{"compound": "Pt3Cu7", "space_group": "P-1", "system": "neutral Cu-site vacancy (site 1 of 4), 30 atoms/cell", "method": "GGA-PBEsol", "density of electronic states g(E) within roughly 0.4 eV on either side of the Fermi level [states/eV per atom]": 0.542}
{"compound": "Zr2WTi2C5", "space_group": "R3m", "system": "neutral C vacancy (next to 3 Ti and 3 Zr), 40-atom cell", "method": "HSE", "density of electronic states g(E) within roughly 0.4 eV on either side of the Fermi level [states/eV per atom]": 0.235}
{"compound": "Hf2GaC", "space_group": "P63/mmc", "method": "HSE", "density of electronic states g(E) within roughly 0.4 eV on either side of the Fermi level [states/eV per atom]": 0.241}
{"compound": "Ba2Au3Si", "space_group": "Pmm2", "system": "neutral Si-site vacancy, 24 atoms/cell", "method": "DFT-LDA", "density of electronic states g(E) within roughly 0.4 eV on either side of the Fermi level [states/eV per atom]": 0.525}